r2SCAN+rVV10//rev-vdW-DF2 predicts that SiFCH3* -> SiCH3* + F* on PtSi(011) with Si termination, in the b < a < c setting (remark: not checked against measurements) has a reaction energy (each species adsorbed separately) of -0.49 eV. rev-vdW-DF2 predicts that Ir(CH2CHCH2)(CH2CCH2) on the (111) surface of iridium has a net Bader charge on the adsorbate of -0.06 e, a work function change on adsorption (one adsorbate per 1.03 nm²) of -1.34 eV and a highest harmonic wavenumber of the adsorbate of 3089 cm-1. PBEsol ΔSCF on r2SCAN geometries predicts that the aluminum–fluorine complex (Al_Hf–F_O) in baddeleyite-type HfO2 (charge 0, on the O site with 3 Hf at 2.04 to 2.14 Å, atom: Al with 5 O at 1.84 to 2.02 Å and 1 F at 2.36 Å, part of the defect) (remark: such values missed their lab check, which had only other elements) has a core-level Al 2p binding-energy shift (relative to Al on Hf's site at charge -1) of 0.31 eV. PBEsol gives wurtzite AlN with Gd on 16.7% of the cation sites ((0001) film at +2% biaxial strain, one quasi-random Al40Gd8N48 cell) (remark: not checked against measurements) a longitudinal sound speed along c at open circuit of 8.01 km/s. LAK on r2SCAN geometries predicts that a Zn atom (with a share of the trapped electrons; neighbours O at 1.96, 1.99 and 2.48 Å; nearest metal Zn at 2.40 Å; 1.63 Å from the defect) at an O vacancy (charge 0; the missing O was bonded to 1 In, 1 Ga and 2 Zn; nearest metals Zn at 1.6 Å, Zn at 1.7 Å, In at 2.1 Å, Ga at 2.9 Å and Ga at 3.7 Å) in amorphous indium gallium zinc oxide with an atomic ratio of In:Ga:Zn = 1:1:2 (remark: such values missed their lab check; a learned potential made the glass; includes a lasting rearrangement of the glass) has a quadrupole coupling C_Q of ⁶⁷Zn of 37.6 MHz and a field-gradient asymmetry η of 0.20. HSE06 on r2SCAN geometries gives cubic BAs (space group F-43m, No. 216) (sheared along [11-2] on (111), cell otherwise free to relax) (remark: on a coarse k-mesh that may miss the band edges) a band gap (at r2SCAN's highest stress) of 0.00 eV. r2SCAN + T-matrix and Boltzmann transport predicts that tin substituting for carbon (Sn_C) in 4H-SiC (space group P6_3mc, No. 186) (4H polytype, C(h) site, q = +2, no phonon-carrier scattering, directionally averaged) (remark: this method missed its lab check on dopants that give free carriers; the defect's scattering is probably a little low; rough, as it's largely extrapolated to long waves; rough, as its electronic state depends on the k-points) has a lattice thermal conductivity at 300 K (1e21 defects/cm³) of 32.5 W/(m K). rev-vdW-DF2//ωB97M-V gives the gas-phase reaction CH3CH(CH3)NCCH2 → CH3CHCH2 + CH2CNH (remark: the same calculation in ωB97M-V missed its lab check on main-group barriers) an activation enthalpy at 298 K (one step) of 222.0 kJ/mol. r2SCAN + Landauer transport gives the fcc Cu(111) / fcc Ir(111) junction (listed from the bottom up, coherent, strained by up to 3.8%, close-packed rows parallel) (remark: this method missed its lab check; an idealized interface) a specific resistance of 0.431 fΩ m², a mean electron reflection probability (incident from the lower Cu) of 20.0 %, a mean electron reflection probability (incident from the upper Ir) of 56.2 % and a Landauer conductance per area of 0.8831 ×10¹⁵ S/m². RPBE//rev-vdW-DF2 gives the elementary step CH2* + O* → CH* + OH* on Rh(211) (remark: not checked against measurements) a reaction energy (each species adsorbed separately) of -0.43 eV. r²SCAN gives interstitial F in Ti2N (space group P42/mnm) (under 1 bar of F2, if no compound forms) (remark: not checked against measurements; beyond the dilute limit, so only a formal value) a log10 of the solubility in F atoms per host atom (100 °C) of 34.2, a log10 of the solubility in F atoms per host atom (400 °C) of 17.1 and a log10 of the solubility in F atoms per host atom (800 °C) of 9.2. HSE06 on r2SCAN geometries predicts that an O atom (bonded to 4 In; 3.86 Å from the defect) at an O vacancy holding one H (charge -1; as H on metal; the missing O was bonded to 1 In and 2 Ga; nearest metals Ga at 1.8 Å, In at 2.0 Å, Ga at 2.7 Å, Ga at 3.0 Å and Ga at 3.5 Å) in amorphous indium-gallium oxide (3:1 In:Ga) (remark: such values missed their lab check; a learned potential made the glass; it may ionize in a larger cell; metals trap two of the electrons, and in HSE06 such forms are almost never as stable as charge +1; the sign means little, as η is near 1) has a quadrupole coupling C_Q of ¹⁷O of 1.23 MHz. ωB97M-V//ωB97X-D3(BJ) gives gaseous Mo(OMe) (name: methoxomolybdenum) (remark: not checked against measurements) a vertical ionization energy of 7.23 eV, an adiabatic ionization energy of 7.11 eV, a vertical electron affinity of 0.68 eV, an adiabatic electron affinity of 0.74 eV and an anion vertical detachment energy of 0.75 eV. HSE06-D3(BJ) on r2SCAN+rVV10 geometries predicts that an antiparallel bilayer of GaSe-type AlS on H-MoTe2 in AbA BaaB stacking (stacking listed bottom to top, anions in uppercase, layers strained to a common in-plane lattice constant) (remark: not checked against measurements) has an electrostatic potential step (vacuum above minus below) of 45.4 mV. HSE06 ΔSCF on r2SCAN geometries gives tellurium substituting for oxygen (Te_O) in α-Al2O3 (space group R-3c, No. 167) (charge 0, atom: Al with 5 O at 1.76 to 2.25 Å and 1 Te at 2.36 Å, 2.4 Å from the defect) (remark: such values missed their lab check, which had only other elements) a core-level Al 2p binding-energy shift (relative to the perfect crystal) of -0.56 eV. HSE06 on r2SCAN+rVV10 geometries predicts that wurtzite AlN with 8.33% Ca and 8.33% Si on the cation sublattice (uniform switching path through layered-hexagonal, (0001) film, ε_biax = +2%, one quasirandom Al40Ca4Si4N48 cell) has a computed band gap (at the transition state) of 4.2 eV.